First-principles data

We ran GGA-PBE on the (100) surface of Pd1 Pt1 Sn8 [C222] (9.8 Å film) and found that its average nearest-neighbor distance is 2.731 Å, its film thickness measured between the outermost atomic centers is 9.053 Å and its minimum nearest-neighbour distance is 2.684 Å.